DFT results

We ran r²SCAN on r²SCAN+rVV10 geometries on a C atom (in C4H12NSi; bonded to 2 H, N and C; one of 2 alike) of reacted SiH2(NEt2)2 (split into C4H12NSi (on O) and C4H10N (on Si)) on dried a-SiO2 slab with a free OH coverage of 1.4 nm⁻² and strained Si exposed at the surface (coverage 0.69 × 10¹⁴ cm⁻²) (remark: one small patch, and a learned potential made the glass; the surface is metastable, as it has a lower form; other products may be lower) and found that its initial-state Bader charge of C (no core hole) is 0.35 e, its Bader charge on C in the core-hole state, including the charge of the hole is -0.76 e, its Bader electrons gained by the adsorbate upon core-hole creation (overestimates the charge transfer) is 0.08 and its peak-to-peak variation of the initial-state carbon 1s shift among like atoms is 0.11 eV.

We ran r2SCAN on interstitial C in tantalum(III) nitride (TaN) in P-6m2 (most stable site, C takes a site of N and pushes that atom out, C next to 1 N, host N displaced off the lattice sites, C taken from CH4 with release of H2) (remark: not checked against measurements) and found that its solution energy without ZPE correction is 7.28 eV and its ZPE-corrected solution energy is 6.77 eV.

We ran PBEsol on C at the coincidence interface of Al(111) with Al2-terminated α-Al2O3(0001) (areal solute density 1/0.83 nm⁻², commensurate 3:1 surface cells, θ = 30°, ε(Al2O3) = 2.8%, 2.8%) (remark: the same calculation in r2SCAN missed its lab check; an idealized interface, with no sites tried inside the Al2O3; the interface's composition is only metastable; a lower, rearranged form isn't counted; the fracture surfaces are metastable; the conductor would break within itself first; the functionals rank two forms differently) and found that its solute-induced change in the work of separation per solute atom in the Rice-Wang model, solute on the Al2O3 side after fracture (negative = embrittling) is 0.43 eV.

We ran transition-state theory on ωB97M-V//r²SCAN+rVV10 on trichloro(cyclopentadienyl)hafnium adsorbed on Si(100)-(2×1), with one H on each dimer atom (1.18 nm² cell) (remark: not checked against measurements) and found that its log10(k_des/s⁻¹) for molecular desorption at 150 °C is 11.4 and its log10(k_des/s⁻¹) for molecular desorption at 250 °C is 12.6.

When the elementary step *Al(N(CH3)2)(C2H5) → *Al(N(CH3)2) + *C2H5 on Al3Ta(110) (Al termination) is calculated with RPBE//rev-vdW-DF2 (remark: this method puts whole depositions too far uphill), the ΔE_rxn (species adsorbed separately) is 0.71 eV.

We ran harmonic transition-state theory on optB88-vdW//rev-vdW-DF2 on the reaction H2O* + O* → 2 OH* on Cu(111) (remark: the same calculation in rev-vdW-DF2 missed its lab check on barriers; a lower minimum lies just before the saddle) and found that its log10 of the site-normalized forward rate constant in s⁻¹ at unit coverages, 200 °C is 13.0, its log10 of the site-normalized forward rate constant in s⁻¹ at unit coverages, 300 °C is 12.9 and its log10 of the site-normalized forward rate constant in s⁻¹ at unit coverages, 400 °C is 12.6.

We ran harmonic transition-state theory on RPBE//rev-vdW-DF2 on AlH2I(ads) → AlH2(ads) + I(ads) on Al-terminated θ-phase CuAl2(001) and found that its log₁₀ of the forward rate constant kf (s⁻¹) at 200 °C is 11.6, its log₁₀ of the forward rate constant kf (s⁻¹) at 300 °C is 11.8, its log₁₀ of the forward rate constant kf (s⁻¹) at 400 °C is 12.0, its log10 of the reverse rate constant in s⁻¹ at 300 °C, per site at unit coverages is 11.4 and its log10 of the fraction of gas-phase collisions with the surface that lead to reaction at 300 °C is 0.0.

When the aqueous cleavage of the Si-N bond of Si(OH)3-NH2 (a cluster model of silicon nitride) by water (2 further explicit waters, in pure water, associative path) is calculated with PBE0-D3(BJ)/SMD//B3LYP-D4 (remark: this method missed its lab check; ωB97M-V's Si-N barriers are far below those from measured etch rates), the free energy of activation ΔG_act (25 °C, max. rise from reactants or any prior minimum) is 50.0 kJ/mol and the log10(k_Eyring/s⁻¹) per bond at 25 °C in pure water is 4.0.

We ran LC-ωPBE-D3(BJ)/SMD//B3LYP-D4 on the aqueous cleavage of the Ti-N bond of Ti(OH)3-NHTi(OH)3 (a cluster model of the oxidised surface of a nitride of Ti) by NH2OH (by its O) (3 further explicit waters, etchant at 1 mol/L, a path on which the metal first binds the new group) (remark: this method missed its lab check; no saddle was found, so a constrained structure stands in for it; includes the metal's uptake of water; the metal may hold too few waters; forms with a further bridge, which can be much lower, were left out) and found that its Gibbs free energy of TS3 (Ti-N bond cleavage) relative to the separated reactants at 25 °C is -4.2 kJ/mol.

When the aqueous reaction with reactants H2O and GeH2(SiH3)2 and products H2 and GeH(OH)(SiH3)2 (undissociated solutes at 1 mol L⁻¹ in pure water, no explicit solvent molecules) is calculated with DLPNO-CCSD(T)/CBS//B3LYP-D4 plus ωB97M-V/SMD solvation (remark: checked against only a few measurements), the Gibbs free energy of reaction at 25 °C is 15.6 kJ/mol.

We ran r2SCAN on S replacing Al at the coincidence heterointerface of Al3Sc(111) and the N-terminated (0001) face of WC-prototype TaN (substituting on the most compressed Al site, one solute atom per 0.87 nm², matched at 1:4 surface cells, rotated by 0°, TaN strained by -1.6% and -1.6%) (remark: not checked against measurements; an idealized interface, with no sites tried inside the TaN) and found that its bulk-to-segregation-site energy difference for the solute, substitutional in bulk Al3Sc as reference (negative = exothermic segregation) is -0.68 eV.

We ran transition-state theory on ωB97M-V//r²SCAN+rVV10 on the reaction O-H* + Hf(NO3)4 → O-Hf(NO3)3* + HNO3 on β-Si3N4(0001) with surface group densities of 6.0 nm⁻² (OH) and 6.0 nm⁻² (NH) (1.50 nm² slab cell, gas phase at 10 Pa) (remark: r2SCAN+rVV10 missed its lab check on sticking probabilities; includes a surface proton's move; the slab has a lower form) and found that its Ea(from adsorbed state, 250 °C) in the Arrhenius rate law is 1.05 eV and its log10 of the first-order rate constant for reaction of the adsorbed species, in s⁻¹, at 250 °C is 2.0.

We ran HSE06-D3(BJ)//r²SCAN+rVV10 on the reaction Cu(N2H4)* + N2H4(g) → Cu(N2H4)2* at a top Cu atom (originally bonded to 4 Cl) on (001) CuCl2 (1.67 nm^2 surface supercell) (remark: not checked against measurements; a lower magnetic state may exist; a state may be metastable; its electronic state is in doubt) and found that its ΔE_uptake of the ligand is -1.47 eV.

We ran transition-state theory on rev-vdW-DF2//r²SCAN+rVV10 on MoCl5 adsorbed on a full inhibitor layer of thiophene (bound by thiophene → C4H4S*; 2.7 per nm²) on clean tungsten (110) surface (1.48 nm² slab cell, gas phase at 10 Pa) (remark: not checked against measurements; the adsorbed precursor is ionized, so this holds only at about one per cell; with estimated vibrations) and found that its lg θeq for molecular adsorption at 400 °C, with no reactions considered is -2.7.

When a Ga atom (bonded to 4 O at 1.82 to 1.86 Å) in a-InGaZnO4 (cooling rate 3 K/ps) (pristine structure from quench run 4) is calculated with HSE06 on r²SCAN geometries (remark: such values missed their lab check; a learned potential made the glass; the sign means little, as η is near 1), the gallium-71 quadrupolar coupling C_Q is -15.0 MHz.

When gaseous WHF4 is calculated with PBE0-D3(BJ), the distance from the central W to the ligand H atom is 1.671 Å, the d_min(W-F), central atom to ligand is 1.810 Å, the largest W-F separation between central W and a ligand F is 1.886 Å, the IAO atomic charge at the W center is 1.93 e and the Q_Bader of the central W is 2.77 e.